DFT results

r2SCAN+rVV10 predicts that the reaction N-H* + SnMe(NMe2)3 → N-SnMe(NMe2)2* + HNMe2 (first ligand exchange) on (0001) surface of β-Si<sub>3</sub>N<sub>4</sub> covered with NH<sub>2</sub> (6.0 nm⁻²) and NH (6.0 nm⁻²) (cell area 1.50 nm²) (remark: charges from the smooth valence density) has a net charge on the reacting H atom from Bader analysis of the transition state of 0.49 e and a net charge on the reacting Sn atom from Bader analysis of the transition state of 2.00 e.